DFT results

compound; space group; system; theory; remark; substitution energy [eV]
HfNbNiGe2; C2/m; Ti substituting for Hf, 1 in 6; r2SCAN+SOC; doubtful: it includes the strain energy of another functional's geometry; 0.2